3C-SiC, Ta substitutional on C, charge state +3, off-site Ta (interstitial–vacancy-like), free-carrier scattering neglected, defect concentration 1×10²⁰ cm⁻³ | HSE06 (partly with r2SCAN force constants) + T-matrix and Boltzmann transport (remark: the same calculation in r2SCAN missed its lab check on dopants that give free carriers; the defect's scattering is probably a little low) | ⟨τph-def⁻¹⟩ at 2 THz (IFC perturbation only) 0.62 ns⁻¹ | ⟨τph-def⁻¹⟩ at 3 THz (IFC perturbation only) 3.9 ns⁻¹ | ⟨τph-def⁻¹⟩ at 4 THz (IFC perturbation only) 19 ns⁻¹ | ⟨τph-def⁻¹⟩ at 6 THz (IFC perturbation only) 320 ns⁻¹ | ⟨τph-def⁻¹⟩ at 8 THz (IFC perturbation only) 210 ns⁻¹ | ⟨τph-def⁻¹⟩ at 12 THz (IFC perturbation only) 220 ns⁻¹
wurtzite AlN in P63mc, Re on Al's site, neutral, 1e20 defects/cm³ | PBEsol (partly with r2SCAN force constants) + T-matrix and Boltzmann transport (remark: the same calculation in r2SCAN missed its lab check) | ⟨τph-def⁻¹⟩ at 2 THz (IFC perturbation only) 0.72 ns⁻¹ | ⟨τph-def⁻¹⟩ at 3 THz (IFC perturbation only) 4.5 ns⁻¹ | ⟨τph-def⁻¹⟩ at 4 THz (IFC perturbation only) 20 ns⁻¹ | ⟨τph-def⁻¹⟩ at 6 THz (IFC perturbation only) 120 ns⁻¹ | ⟨τph-def⁻¹⟩ at 8 THz (IFC perturbation only) 80 ns⁻¹ | ⟨τph-def⁻¹⟩ at 12 THz (IFC perturbation only) 57 ns⁻¹
zinc-blende AlP in F-43m, Sn on Al's site, charge +1, no free-carrier scattering, 1e20 defects/cm³ | PBEsol (partly with r2SCAN force constants) + T-matrix and Boltzmann transport (remark: the same calculation in r2SCAN missed its lab check on dopants that give free carriers; the defect's scattering is probably a little low) | ⟨τph-def⁻¹⟩ at 1 THz (IFC perturbation only) 0.010 ns⁻¹ | ⟨τph-def⁻¹⟩ at 1.5 THz (IFC perturbation only) 0.078 ns⁻¹ | ⟨τph-def⁻¹⟩ at 2 THz (IFC perturbation only) 0.31 ns⁻¹ | ⟨τph-def⁻¹⟩ at 3 THz (IFC perturbation only) 3.5 ns⁻¹ | ⟨τph-def⁻¹⟩ at 4 THz (IFC perturbation only) 18 ns⁻¹ | ⟨τph-def⁻¹⟩ at 6 THz (IFC perturbation only) 4.7 ns⁻¹
zinc blende Ge0.5Si0.5, O substitutional on Ge, ordered host, q = 0, O relaxes off-site to an interstitial-like position next to a vacancy, n_def = 1 × 10²⁰ cm⁻³ | HSE06 (partly with r2SCAN force constants) + T-matrix and Boltzmann transport (remark: the same calculation in r2SCAN missed its lab check; from a small supercell, whose images affect the defect strongly; the real, disordered material conducts heat much less well) | ⟨τph-def⁻¹⟩ at 0.5 THz (IFC perturbation only) 0.057 ns⁻¹ | ⟨τph-def⁻¹⟩ at 1 THz (IFC perturbation only) 1.1 ns⁻¹ | ⟨τph-def⁻¹⟩ at 1.5 THz (IFC perturbation only) 11 ns⁻¹ | ⟨τph-def⁻¹⟩ at 2 THz (IFC perturbation only) 120 ns⁻¹ | ⟨τph-def⁻¹⟩ at 3 THz (IFC perturbation only) 94 ns⁻¹ | ⟨τph-def⁻¹⟩ at 4 THz (IFC perturbation only) 120 ns⁻¹
beta-Ga2O3 in C2/m, interstitial Cu, charge +1, no free-carrier scattering, 1e20 defects/cm³ | PBEsol (partly with r2SCAN force constants) + T-matrix and Boltzmann transport (remark: the same calculation in r2SCAN missed its lab check on dopants that give free carriers; the defect's scattering is probably a little low; the longest shear waves are probably too slow) | ⟨τph-def⁻¹⟩ at 1 THz (IFC perturbation only) 0.39 ns⁻¹
zinc-blende GaP in F-43m, C on P's site, charge -1, no free-carrier scattering, 1e20 defects/cm³ | r2SCAN + T-matrix and Boltzmann transport (remark: this method missed its lab check on dopants that give free carriers; the defect's scattering is probably a little low) | ⟨τph-def⁻¹⟩ at 0.5 THz (IFC perturbation only) 0.00081 ns⁻¹ | ⟨τph-def⁻¹⟩ at 1 THz (IFC perturbation only) 0.022 ns⁻¹ | ⟨τph-def⁻¹⟩ at 1.5 THz (IFC perturbation only) 0.20 ns⁻¹ | ⟨τph-def⁻¹⟩ at 2 THz (IFC perturbation only) 1.3 ns⁻¹ | ⟨τph-def⁻¹⟩ at 3 THz (IFC perturbation only) 21 ns⁻¹
bixbyite In2O3 in Ia-3, interstitial F, charge -1, no free-carrier scattering, 1e20 defects/cm³ | r2SCAN + T-matrix and Boltzmann transport (remark: this method missed its lab check on dopants that give free carriers; the defect's scattering is probably a little low) | ⟨τph-def⁻¹⟩ at 0.5 THz (IFC perturbation only) 0.030 ns⁻¹ | ⟨τph-def⁻¹⟩ at 1 THz (IFC perturbation only) 0.39 ns⁻¹ | ⟨τph-def⁻¹⟩ at 1.5 THz (IFC perturbation only) 1.6 ns⁻¹ | ⟨τph-def⁻¹⟩ at 2 THz (IFC perturbation only) 4.6 ns⁻¹ | ⟨τph-def⁻¹⟩ at 3 THz (IFC perturbation only) 21 ns⁻¹ | ⟨τph-def⁻¹⟩ at 4 THz (IFC perturbation only) 26 ns⁻¹
c-Si, substitutional As, net charge +1 per defect, number density 1 x 10^20/cm^3, scattering by free charge carriers excluded | PBEsol (partly with r2SCAN force constants) + T-matrix and Boltzmann transport (remark: the same calculation in r2SCAN missed its lab check on dopants that give free carriers) | ⟨τph-def⁻¹⟩ at 1 THz (IFC perturbation only) 0.0012 ns⁻¹ | ⟨τph-def⁻¹⟩ at 1.5 THz (IFC perturbation only) 0.0092 ns⁻¹ | ⟨τph-def⁻¹⟩ at 2 THz (IFC perturbation only) 0.043 ns⁻¹ | ⟨τph-def⁻¹⟩ at 3 THz (IFC perturbation only) 1.2 ns⁻¹ | ⟨τph-def⁻¹⟩ at 4 THz (IFC perturbation only) 9.4 ns⁻¹ | ⟨τph-def⁻¹⟩ at 6 THz (IFC perturbation only) 2.6 ns⁻¹
wurtzite GaN in P63mc, La substitutional on Ga, uncharged defects, concentration 1×10^20 cm^-3 | HSE06 (partly with r2SCAN force constants) + T-matrix and Boltzmann transport (remark: the same calculation in r2SCAN missed its lab check; from a small supercell, whose images affect the defect strongly) | ⟨τph-def⁻¹⟩ at 1 THz (IFC perturbation only) 0.27 ns⁻¹ | ⟨τph-def⁻¹⟩ at 1.5 THz (IFC perturbation only) 1.6 ns⁻¹ | ⟨τph-def⁻¹⟩ at 2 THz (IFC perturbation only) 6.9 ns⁻¹ | ⟨τph-def⁻¹⟩ at 3 THz (IFC perturbation only) 130 ns⁻¹ | ⟨τph-def⁻¹⟩ at 4 THz (IFC perturbation only) 93 ns⁻¹ | ⟨τph-def⁻¹⟩ at 6 THz (IFC perturbation only) 39 ns⁻¹
wurtzite ZnO, Si substitutional on Zn, net charge +2 per defect, number density 1 x 10^20/cm^3, scattering by free charge carriers excluded | r2SCAN + T-matrix and Boltzmann transport (remark: this method missed its lab check on dopants that give free carriers; the defect's scattering is probably a little low; the longest shear waves are probably too slow) | ⟨τph-def⁻¹⟩ at 0.5 THz (IFC perturbation only) 0.022 ns⁻¹ | ⟨τph-def⁻¹⟩ at 1 THz (IFC perturbation only) 0.35 ns⁻¹
rutile GeO2, Sb substitutional on Ge, net charge +1 per defect, number density 1 x 10^20/cm^3, scattering by free charge carriers excluded | r2SCAN + T-matrix and Boltzmann transport (remark: this method missed its lab check on dopants that give free carriers; the defect's scattering is probably a little low) | ⟨τph-def⁻¹⟩ at 1.5 THz (IFC perturbation only) 0.065 ns⁻¹ | ⟨τph-def⁻¹⟩ at 2 THz (IFC perturbation only) 0.18 ns⁻¹ | ⟨τph-def⁻¹⟩ at 3 THz (IFC perturbation only) 0.85 ns⁻¹ | ⟨τph-def⁻¹⟩ at 4 THz (IFC perturbation only) 3.9 ns⁻¹ | ⟨τph-def⁻¹⟩ at 6 THz (IFC perturbation only) 16 ns⁻¹ | ⟨τph-def⁻¹⟩ at 8 THz (IFC perturbation only) 23 ns⁻¹
zinc blende GaAs in F-43m, S substitutional on As, net charge +1 per defect, number density 1 x 10^20/cm^3, scattering by free charge carriers excluded | HSE06 (partly with r2SCAN force constants) + T-matrix and Boltzmann transport (remark: the same calculation in r2SCAN missed its lab check on dopants that give free carriers; the defect's scattering is probably a little low) | ⟨τph-def⁻¹⟩ at 0.5 THz (IFC perturbation only) 0.0019 ns⁻¹ | ⟨τph-def⁻¹⟩ at 1 THz (IFC perturbation only) 0.040 ns⁻¹ | ⟨τph-def⁻¹⟩ at 1.5 THz (IFC perturbation only) 0.43 ns⁻¹ | ⟨τph-def⁻¹⟩ at 2 THz (IFC perturbation only) 3.5 ns⁻¹ | ⟨τph-def⁻¹⟩ at 3 THz (IFC perturbation only) 8.1 ns⁻¹ | ⟨τph-def⁻¹⟩ at 4 THz (IFC perturbation only) 8.2 ns⁻¹